r2SCAN run on GeNi3Se4 in #38 finished: a = 3.781 Å, lattice parameter b = 7.667 Å, lattice constant c = 10.89 Å, density = 5.940 g cm⁻³, mean nearest-neighbour (NN) spacing = 2.315 Å, average distance between Ge and its 4 nearest neighbours = 2.461 Å
HSE06 run on AlB11Ga3P15 in #1 finished: a = 5.827 Å, lattice parameter b = 8.235 Å, lattice constant c = 8.990 Å
PBEsol run on BrPZn2 in #122 finished: a = 5.651 Å, lattice constant c = 11.46 Å, density = 4.388 g cm⁻³, mean nearest-neighbour (NN) spacing = 2.373 Å, average distance between Br and its 4 nearest neighbours = 2.682 Å
r2SCAN run on VWGeSi3 in P4mm, As substituting for Ge, 1 in 4 finished: a = 3.202 Å, lattice constant c = 7.861 Å, ⟨d⟩ from the doped site to its 10 NNs = 2.667 Å, ΔV_atom/V_atom = 0.039 %
r2SCAN run on Ag2Au4La in #139, Pb-on-Ag substitution (Pb_Ag), Pb doping level: 25% finished: a = 7.273 Å, lattice constant c = 5.516 Å, ⟨d⟩ from the doped site to its 10 NNs = 2.969 Å, ΔV_atom/V_atom = 3.092 %
r2SCAN run on Ag7Cu3 in #99 finished: a = 2.869 Å, lattice constant c = 18.87 Å, density = 10.11 g cm⁻³, mean nearest-neighbour (NN) spacing = 2.713 Å, minimum interatomic distance = 2.454 Å
r2SCAN run on Ni3Si4 in C2/m finished: a = 10.78 Å, lattice parameter b = 3.611 Å, lattice constant c = 4.638 Å, density = 5.477 g cm⁻³, mean nearest-neighbour (NN) spacing = 2.305 Å, β (conventional cell) = 104.3 deg
r2SCAN run on IrNi3 in #123, In-on-Ir substitution (In_Ir), 1 in every 8 substituted finished: a = 2.604 Å, lattice constant c = 6.969 Å, ⟨d⟩ from the doped site to its 12 NNs = 2.645 Å, ΔV_atom/V_atom = 1.188 %
r2SCAN run on AgAlCaY in #216 finished: a = 7.323 Å
r2SCAN run on Br6KPb2Tl in #146, Bi-on-Pb substitution (Bi_Pb) (site 1 of 2), 1 in every 6 substituted finished: a = 8.018 Å, lattice constant c = 20.89 Å, ⟨d⟩ from the doped site to its 6 NNs = 3.004 Å, ΔV_atom/V_atom = 0.472 %
PBEsol run on AgF5Se in #9, O-on-F substitution (O_F) (site 5 of 5), 1 in every 20 substituted finished: a = 8.447 Å, lattice parameter b = 6.661 Å, lattice constant c = 8.347 Å, mean distance between the dopant and the closest atom = 1.742 Å, ΔV_atom/V_atom = -0.577 %
r2SCAN run on monoclinic As2Zn, Ga-on-Zn substitution (Ga_Zn) (site 1 of 2), 1 in every 16 substituted finished: a = 9.243 Å, lattice parameter b = 7.683 Å, lattice constant c = 8.083 Å, ⟨d⟩ from the doped site to its 4 NNs = 2.468 Å, ΔV_atom/V_atom = 0.379 %
r2SCAN run on Ag6SnSr2 in #164 finished: a = 6.043 Å, lattice constant c = 6.565 Å, density = 7.527 g cm⁻³, mean nearest-neighbour (NN) spacing = 2.918 Å, minimum interatomic distance = 2.802 Å
r2SCAN run on BiNbO4 in C2/c finished: a = 7.165 Å, lattice parameter b = 11.26 Å, lattice constant c = 5.101 Å
r2SCAN run on Mo3N6TiZr2 in #149, C-on-N substitution (C_N), 1 in every 18 substituted (remark: doubtful: the cells may differ in a second way, such as a distortion that only some of them made, so their differences needn't come from the stated change) finished: a = 5.124 Å, lattice constant c = 5.696 Å, ⟨d⟩ from the doped site to its 6 NNs = 2.204 Å, ΔV_atom/V_atom = 1.036 %
r2SCAN run on ScTi2InC in P2/m finished: a = 4.263 Å, lattice parameter b = 4.263 Å, lattice constant c = 4.470 Å